- Te on S's site beside a vacancy of S in the same plane in free-standing monolayer 2H-WS2: dielectric-dependent range-separated hybrid r²SCAN most stable charge state for EF at midgap 0.00 e, highest stable charge state 0.00 e, lowest stable charge state -1 e